At the DFT (r2SCAN) level, substitutional Pt on the Ta site in amorphous Ta75Si25 (mean over sites) (remark: not checked against measurements; a learned potential made the glass) shows a substitutional formation energy referenced to bulk Pt and bulk Ta of -1.06 eV.
According to CCSD(T)//ωB97X-D3(BJ), dissociative electron attachment to gas-phase TaFCl4 yielding Cl⁻ and TaFCl3 (remark: not checked against measurements) has a thermodynamic threshold (T = 0 K) of 0.30 eV.
At the RPBE on rescaled r2SCAN geometries level, an added nitrogen atom in amorphous W2C (in one cell, at the highest saddle of the easiest endless path, with nearby atoms W 2.04, W 2.05, W 2.07, W 2.32, W 2.37, W 2.56 Å away, without zero-point energy) (remark: not checked against measurements; a most stable site has a host atom moved to another place, and a lower one may have been missed; for H in metallic glasses such barriers are mostly above the measured ones; a learned potential made the glass) shows a diffusion activation energy of 2.91 eV.
According to ωB97M-V/SMD//B3LYP-D4 with no outer waters and a literature proton hydration energy, the dissociation of [Ga(CH3N5)2(OH)2(H2O)2]⁺ into [Ga(CH2N5)(CH3N5)(OH)2(H2O)], H2O and H⁺ in water (ligand, in any protonation state: 5-aminotetrazolate) (remark: this method missed its lab check; the method's mean absolute error on like measurements is 4.1 log units) has an acid dissociation exponent at 25 °C of 0.6 and a standard Gibbs free energy of reaction at 25 °C of 3.3 kJ mol⁻¹.
At the HISS level, a Ge vacancy with added 3 H near the interface of pseudomorphic Si0.5Ge0.5 on Si(001) (3.5 Å into the Si0.5Ge0.5 from interface 1) (remark: one site in one model; one charge is only metastable; the same calculation in HSE06 missed its lab check) shows a (+1/0) charge transition level above the VBM of Si0.5Ge0.5 of -0.08 eV.
According to r2SCAN on r2SCAN+rVV10 geometries, one CO2 molecule in amorphous GeSe2 network (remark: not checked against measurements; a learned potential made the glass; in some cells counted from a lower form of the glass) has a ΔE_sol (free gas → lowest-energy site, negative if exothermic, median over 5 cells) of -0.13 eV.
At the LC-ωPBE-D3(BJ)/SMD//B3LYP-D4 level, the aqueous InCl2(H2O)-NHIn(OH)2(H2O) + H3PO4 reaction (In–N cleavage, InN cluster model) (3 further explicit waters, etchant at 1 mol/L, a path on which the metal first binds the new group) (remark: this method missed its lab check; includes the metal's uptake of water; the metal may hold too few waters; forms with a further bridge, which can be much lower, were left out) shows a ΔG_RC relative to isolated reactants (T = 25 °C) of -54.3 kJ mol⁻¹, a ΔG of TS1 for In-O bond formation at 25 °C with respect to the separate reactants of -49.4 kJ mol⁻¹, a Gibbs free energy at 25 °C of intermediate Int1 (after the metal binds a new ligand other than water, before bond cleavage) referenced to the infinitely separated reactants of -72.5 kJ mol⁻¹, a Gibbs free energy of TS2 (In–O bond formation) relative to the separated reactants at 25 °C of -67.0 kJ mol⁻¹, a relative Gibbs energy ΔG of INT2 (bond uncleaved, incoming non-water group bound to the metal, 25 °C, separated reactants as zero) of -68.3 kJ mol⁻¹ and a Gibbs energy of the third transition state relative to the separated reactants (In-N breaks, In-O breaks and H transfer, 25 °C) of -0.2 kJ/mol.
According to r2SCAN with HSE06 band edges, Ir replacing Ta in anosovite-type Ta3N5 (on the 8f site with 6 N neighbours at a mean 2.09 Å) (remark: a charge may not be stable; a further charge may be stable) has a most positive thermodynamically stable charge state of 6 e.
According to DFT (r2SCAN), Ag at the Σ9 (221)[1-10] symmetric tilt grain boundary in fcc Rh (substituting for Rh, 1.15 solute atoms per nm²) has a min. Ag-Rh interatomic distance, d_min of 2.69 angstrom, a QTAIM (Bader) atomic charge of the Ag solute of 0.05 e and a GB expansion along the plane normal, referenced to the clean GB of 0.03 angstrom.
At the HSE06 on r2SCAN+rVV10 geometries level, polar orthorhombic Hf0.5Zr0.5O2 with Sn substituting for 6.25% of the cations (clamped to the polar phase's (001) plane at -2% biaxial strain, in its own lowest orientation, one quasi-random Hf15Zr15Sn2O64 cell) (remark: not checked against measurements) shows an energy referenced to the polar Pca21 film of -26.5 meV per formula unit.
At the DD-PBE0 on HSE06 geometries level, Bi replacing Zn in O1 Zn1 (charge +2, spin 1/2, about C3v symmetry, nucleus: Zn with 4 O at 1.92 to 2.05 Å, 2.05 Å from the atom with the most spin, mean of 6 alike) (remark: the isotropic part lacks core polarization) shows an isotropic hyperfine coupling constant of ⁶⁷Zn of -2.80 MHz and an axial hyperfine parameter b(⁶⁷Zn) (where A∥ = a + 2b) of 0.34 MHz.
At the r2SCAN+rVV10 level, the etch step (*Si)(*SiF)2SiF + F2(g) → (*SiF)2SiF2 + *SiF (F2 breaking the Si-Si back bond) on F-Si(110) surface with each top Si atom singly terminated (1.25 nm² cell) shows a d(Si–F), shorter of the two new bonds, product of 1.59 angstrom and an interatomic distance of the longer newly formed Si-F bond in the product of 1.64 angstrom.
At the DFT (r2SCAN) level, substitutional Si on the Hf site in amorphous Hf41Si11N48 (mean over sites) (remark: a learned potential made the glass) shows a net Bader charge of Si of 2.19 e, a Bader atomic volume of Si of 8.1 Å^3, a m_Si of 0 Bohr magnetons and a nearest-neighbour distance from Si of 1.76 angstrom.
At the rev-vdW-DF2 level, the reaction Ir(cod)(Cp)* + O* → Ir(cyclo[CCH2CH2CHCHCH2CH2CH])(Cp)* + OH* on Ir(111) precovered with 7.4 O per nm² (1.61 nm² cell, cod: 1,5-cyclooctadiene) (remark: this method missed its lab check on clean surfaces' barriers; the barrier may be too high, as the path starts above the reactants' lowest state) shows a reaction barrier referenced to the separately adsorbed reactants of 1.51 eV.
At the LC-ωPBE-D3(BJ)/SMD//B3LYP-D4 level, aqueous H2O2 oxidation, with HF participating, of the Ge–Si bond in a cluster mimicking SiGe (GeH3-SiH3) (3 further explicit waters, etchant at 1 mol/L, its parts already together, multistep oxidation) (remark: this method missed its lab check) shows a ΔG_RC relative to isolated reactants (T = 25 °C) of 20.7 kJ mol⁻¹, a G(intermediate) − G(separated reactants) with the bond still intact at 25 °C of 113.3 kJ mol⁻¹, a Gibbs energy of the second transition state relative to the separated reactants (Ge-O forms, Ge-Si breaks, O-O breaks and 2 H transfers, 25 °C) of 145.0 kJ/mol and a Gibbs energy ΔG of the post-reactive complex relative to the reactants at infinite separation (25 °C) of -408.6 kJ mol⁻¹.
At the r2SCAN+rVV10 level, the band of the bend of OH bonded to Si (the 2nd highest in wavenumber of 4 such; one mode per cell) at the reacting site after the step O-Ru(C5H5)* + HCOOH → O-Ru(O2CH)* + CpH (earlier: RuCp2 binds at O-H and loses Cp as CpH) on SiO2(101) (α-cristobalite, 4.9 single silanols/nm²) (1.6 nm² cell) (remark: such values missed their lab check in r2SCAN+rVV10; the product may have lower forms) shows an ω_harm of 1002 1/cm.
According to PBEsol on HSE06 geometries, Rh on Hf's site in monoclinic HfO2 (P21/c) (charge +2, spin 3/2, about C1 symmetry, nucleus: Rh with 6 O at 1.85 to 2.13 Å, part of the defect and with the most spin) (remark: a lower, rearranged state exists) has a spin density integrated over the atom's Voronoi cell of 1.103 electrons.
At the RPBE//r2SCAN+rVV10 level, the reaction Ge-H* + SiH2(NEt2)2 → Ge-SiH2(NEt2)* + HNEt2 (ligand exchange on a hydrogen-ended surface) on Ge(100)-(2×1), with one H on each dimer atom (1.28 nm² cell) (remark: not checked against measurements) shows an adsorption energy before reaction (negative if bound) of 0.57 eV, an overall reaction energy, from separated reactants to separated products of 0.09 eV, an energy of the adsorbed products relative to the separated reactants, before desorption of 0.47 eV and a desorption energy of the gaseous product of -0.38 eV.
At the harmonic transition-state theory on rev-vdW-DF2 level, the reaction of adsorbed TiF4 with adsorbed SiI3 to adsorbed TiF3 and adsorbed SiFI3 on Si-terminated C49-TiSi2(021) (axes a < c < b) (remark: this method missed its lab check on barriers; the surface itself rearranges; an adsorbate has partly split; further bonds break past the saddle) shows a 200 °C forward rate constant per site at unit coverages, log10(k/s⁻¹) of 6.1, a 300 °C forward rate constant per site at unit coverages, log10(k/s⁻¹) of 7.2 and a 400 °C forward rate constant per site at unit coverages, log10(k/s⁻¹) of 8.0.
At the ωB97M-V//r2SCAN+rVV10 level, the ligand transfer F* + SiBr4 → Br* + SiFBr3, which hands Br to a top In atom (originally bonded to 3 O and 3 F) on fluorinated (111) facet of bixbyite In2O3 carrying 3.4 F per square nanometre (1.78 nm² cell) (remark: not checked against measurements; the reagent may bind far more strongly at the surface's O) shows an adsorption energy before reaction (negative if bound) of -1.00 eV.
According to hybrid DFT (HSE06), interstitial H near the interface of SiO2 on relaxed Si0.25Ge0.75(001) (1.8 Å into the Si0.25Ge0.75 from interface 2, bonded to 1 Ge + 1 Si at charge +1, bonded to 1 Si at charge -1) (remark: one site in one model) has a total spin magnetization in charge state 0 of 1 Bohr magnetons, a H–Si bond length, the shortest bond of the H atom, in charge state 0 of 1.493 angstrom, an IAO charge on the hydrogen atom (q = 0) of -0.12 e and a highest Hirshfeld atomic spin density, on Ge, q = 0 of 0.42 Bohr magnetons.
At the rev-vdW-DF2 level, the reaction SiH3Cl* → SiH2Cl* + H* on Si-terminated MnP-type RhSi(011) (axes b < a < c) precovered with 15.2 F per nm² (1.58 nm² cell) (remark: this method missed its lab check on clean surfaces' barriers; the layer has a lower arrangement that the search missed; the surface itself rearranges; counts from the reactant's rearranged layer; the top may be too high, as its layer is in a higher form than the reactant's; may include a further rebuilding of the surface; the layer is metastable; a lower path, on which other bonds change too, may exist; only an estimate, as no saddle converged; a reactant or product has no intact minimum) shows a transition-state energy relative to the gas-phase reactant of 1.62 eV.
According to RPBE//rev-vdW-DF2, the reaction Ni(tmeda)Cl2(g) + 2 Zn(C2H5)2(g) → Ni(s) + 2 Zn(C2H5)Cl(g) + 3/2 C2H4(g) + 1/2 C2H6(g) + 2 C2H2(g) + 2 HCN(g) + 11/2 H2(g) (tmeda: tetramethylethylenediamine) (remark: this method missed its lab check, putting depositions too far uphill) has a reaction energy (electronic) of 7.43 eV, a reaction free energy at 200 °C with each gas at 1 bar of -1.61 eV, a reaction free energy at 300 °C with each gas at 1 bar of -3.15 eV and a reaction free energy at 400 °C with each gas at 1 bar of -4.70 eV.
At the HSE06 on r2SCAN geometries level, an O atom (neighbours Zn at 1.96 Å (which has 4 O), Zn at 1.97 Å (3 O), Zn at 2.05 Å (4 O), Zn at 2.09 Å (4 O); 2.95 Å from the defect) at an O vacancy (charge 0; the missing O was bonded to 2 Ga and 1 Zn; nearest metals Ga at 1.6 Å, Ga at 1.8 Å, Zn at 2.5 Å, Zn at 3.0 Å and Zn at 3.4 Å) in amorphous Ga-Zn oxide (Ga:Zn = 1:5) (remark: such values missed their lab check; a learned potential made the glass; the sign means little, as η is near 1) shows a nuclear quadrupole coupling constant C_Q of ¹⁷O of -2.64 MHz and a quadrupolar asymmetry parameter η_Q of 0.91.
At the PBE0-D3(BJ) on r2SCAN+rVV10 geometries level, one Ar atom in amorphous GeSe network (remark: not checked against measurements; a learned potential made the glass; in some cells the top is approximate, as no saddle converged, or what the saddle joins is unconfirmed, or the barrier is only a lower bound for its path, or a lower path may be missing) shows a median activation energy of permeability for 5 model cells (peak of the lowest-barrier path across the glass, gas-phase reference) of 1.50 eV and an overall diffusion barrier along the optimal minimum-energy path (MEP) through the glass, referenced to the lowest-energy site (5-cell median) of 1.46 eV.
At the RPBE ΔSCF on r2SCAN+rVV10 geometries level, an F atom (bonded to Al of the surface) of reacted hexafluorobutadiene (split into 2 × F (on Al) and C4F4 (on Al and Ni)) on clean (110) surface of NiAl (coverage 1.08 per nm²) (remark: not checked against measurements; other products may be lower) shows a ΔE_B(F 1s) + Φ(adsorbate-free surface), relative to gaseous C4F6 F bonded to C at 1.31 Å of -6.65 eV.
At the DFT (r2SCAN) level, Mn diffusion along the coincidence interface of Ru(0001) with β-Si3N4(0001) (matched at 25:3 surface cells, rotated by 30°, Si3N4 strained by 2.6% and 2.6%) (remark: this method missed its lab check; an idealized interface) shows an activation energy Q for diffusion parallel to [2-1-10], incl. any defect formation of 3.07 eV, an activation energy Q for diffusion parallel to [01-10], incl. any defect formation of 3.07 eV, a minimum activation energy over directions, referenced to bulk diffusion of -1.91 eV and a minimum Q_gb plus segregation energy, relative to lattice diffusion of -2.69 eV.
At the hybrid DFT (HSE06) level, Se replacing O in monoclinic ZrO2 (on the O site with 3 Zr neighbours at a mean 2.09 Å, net spin 0 μB at charge +8 and 1 μB at charge +7) (remark: it has rearranged away from the named sites; one charge is never the lowest (negative U); an unsure charge correction; such values missed their lab check) shows a Franck–Condon energy E_FC in final charge state +8, from the ground-state geometry of initial charge state +7 of 2.05 eV, a S_HR in charge state +8, from the geometry of charge state +7 of 51, an effective mode energy in charge state +8, one-dimensional +8/+7 configuration coordinate of 37 meV, a Franck–Condon energy E_FC in final charge state +7, from the ground-state geometry of initial charge state +8 of 2.02 eV, a S_HR in charge state +7, from the geometry of charge state +8 of 70 and an effective mode energy in charge state +7, one-dimensional +8/+7 configuration coordinate of 26 meV.
According to HSE06-D3(BJ) on r2SCAN+rVV10 geometries, one Ne atom on free-standing monolayer 1H-MoS2 with two S vacancies, one in each face and as close as they can be (remark: r2SCAN+rVV10 missed its lab check on the few such cases measured; bonds of the sheet break open; assumes that the spin changes freely; partly strain, at r2SCAN+rVV10's lattice constant) has a permeation barrier from the physisorbed state of 5.55 eV.
At the DFT (r2SCAN) level, He trapped at a vacancy of Os in OsAl (Pm-3m) (He next to 8 Al and 6 Os, including the vacancy's formation, He taken from He gas, removed Os referred to the pure element) (remark: not checked against measurements) shows a dissolution energy neglecting zero-point vibrations of 3.11 eV and a solution energy E_sol including zero-point energy of 3.19 eV.
At the r2SCAN on r2SCAN+rVV10 geometries level, the reaction La-O + NH3 → La-NH2 + H-O of one molecule with one La-O bond in amorphous La2Si2O7 (at one 2.64 Å bond picked as typical, with the attacked La bonded to 8 O, and the leaving O to 1 Si and 3 La at angles of 94°, 98° and 113° to the bond) (remark: the same calculation in r2SCAN+rVV10 missed its lab check on reaction energies; a learned potential made the glass; other bonds change too; the search is unsure in glasses with a metal; the attacked bond doesn't fully break) shows a reaction energy relative to the gas-phase molecule and the pristine glass (negative = exothermic) of 1.38 eV.
According to PBEsol on rescaled r2SCAN geometries, the Co_Cu-O_i pair in cubic Cu (Fm-3m) (108-site supercell, 1.91 Å apart, sharing 4 host neighbours, O beside 5 Cu) (remark: not checked against measurements) has a binding energy (positive for attraction) of 0.277 eV.